Sc4As3S in Cmmm, +1% biaxial strain in the (001) plane / LDA / theoretical band gap: 0.00 eV